Computed values

crystal	space group	case	theory	conduction band minimum below the vacuum level [eV]
ordered Ba0.5Sr0.5Se0.5Te0.5	R3m	(11-20) surface, d_slab = 9.3 Å	PBEsol+D3(BJ)	2.39
GaAlS3	Pnma	(010) surface, d_slab = 7.1 Å	HISS	3.50
CuMoO4	Cmcm	(110) surface, d_slab = 14.4 Å	r²SCAN+rVV10	5.17
GaAl2Sb3	Cc	(010) surface, 6.5 Å film	r2SCAN	4.79
GeSi5	P21/m	(010) surface, 3.9 Å thick hydrogen-passivated film	PBEsol	2.99
BaIn2Te4	I422	(100) surface, d_slab = 4.2 Å	r2SCAN	3.60
SrHN	I4mm	(110) surface, d_slab = 7.9 Å	HSE06	1.07
ordered Ga0.4Al0.6P0.8As0.2	Imm2	(010) surface, d_slab = 7.8 Å	r2SCAN	4.18
ordered LiBr0.5I0.5	Cm	(010) surface, d_slab = 8.6 Å	r2SCAN	1.72
In2HfSiO7	Cm	(010) surface, 13.2 Å film	HISS	3.39
RaCd2As2	P-3m1	(11-20) surface, d_slab = 4.5 Å	HSE06	2.75
In2Al3As5	Cm	(010) surface, 6.2 Å film	r2SCAN	4.73